Computed values

orthorhombic zirconium tantalum niobium germanide Zr2TaNbGe2 (Immm, orthorhombic), -3% isotropic strain within the (001) plane
functional: r2SCAN
distance from niobium to the furthest atom in its first coordination sphere: 2.775 angstrom
out-of-plane strain normal to (001): 1.630 %

triclinic intermetallic W8NbMo (P-1, triclinic)
functional: r2SCAN
distance from niobium to the furthest atom in its first coordination sphere: 2.763 angstrom

orthorhombic intermetallic NbVFe (Imma, orthorhombic)
functional: r2SCAN
distance from niobium to the furthest atom in its first coordination sphere: 3.052 angstrom

NbGa (Cmcm), -1% biaxial strain in the (010) plane
functional: r2SCAN
distance from niobium to the furthest atom in its first coordination sphere: 3.151 angstrom
out-of-plane strain normal to (010): 0.708 %

monoclinic TlNbOBr4 (C2, monoclinic), at p = 2 GPa
functional: r2SCAN+rVV10
distance from niobium to the furthest atom in its first coordination sphere: 1.777 angstrom
volume change: -7.194 %